compound & system & functional & remark & density of atomic contacts across the interface between film-side O and electrode-side Si [per nm²] & minimum d(O–Si) across the interface (film O, electrode Si) [angstrom] & interatomic distance averaged over O(film)···Si(electrode) contacts [angstrom] & density of atomic contacts across the interface between film-side Zr and electrode-side Si [per nm²] & minimum d(Zr–Si) across the interface (film Zr, electrode Si) [angstrom] & interatomic distance averaged over Zr(film)···Si(electrode) contacts [angstrom] \\
\hline
a shorted capacitor of polar (Pca21) Hf0.5Zr0.5O2 (001) between Si-ended CoSi2(001) electrodes & 4 cation planes thick, ordered alloy, fluorite-type CoSi2 strained to fit the film, abrupt single-domain model, polarization counted from cubic fluorite, at the interface that the polarization points away from & r2SCAN+rVV10 & not checked against measurements; the electrode is strained by up to 5.1% & 7.6 & 1.68 & 1.68 & 7.6 & 3.14 & 3.25 \\